| Crystal | Space group | System | Theory | Remark | Result |
|---|---|---|---|---|---|
| CdHgS2 | R3m | (11-20) surface, 8.3 Å film | HSE06@PBE | - | ionization energy 6.37 eV |
| CsCl-type CoSi (110) surface | Pm$\bar{3}$m, No. 221 | d$_{slab}$ = 5.8 Å | DFT (PBEsol) | - | mean distance to the nearest neighbour 2.340 Å; distance between the film's outermost nuclei 4.077 Å; shortest distance between two atoms 2.291 Å |
| LaB$_6$ (lanthanum boride) | Pm$\bar{3}$m, No. 221 | (111)-oriented surface, d$_{slab}$ = 7.2 Å | r²SCAN+rVV10 | doubtful: it includes the strain energy of another functional's geometry | surface energy 1.88 J/m² |
| WTi$_5$C$_6$ (tungsten titanium carbide) | C2/m, No. 12 | - | SevenNet-l3i5 (machine-learned potential) | - | formation energy -0.79 eV per atom |
| 1T-TiS$_2$ | P$\bar{3}$m1, No. 164 | neutral titanium interstitial, Ti-rich case, periodic cell with 27 atoms | DFT (PBEsol) | doubtful: it includes the strain energy of another functional's geometry | formation energy -3.20 eV |
| ordered Hg$_{0.5}$Zn$_{0.5}$S | P3m1, No. 156 | silver replacing mercury (site 3 of 3), substituted fraction x = 1/9 | DFT (PBEsol) | - | substitution energy 0.54 eV |
| Al$_2$GaP$_2$As | Imm2, No. 44 | - | DFT (PBEsol) | doubtful | electron effective mass 0.33 electron masses |
| Al$_3$PSb$_2$ | I$\bar{4}$m2, No. 119 | - | DFT (PBEsol) | - | lattice constant a 4.194 Å; lattice constant c 17.79 Å |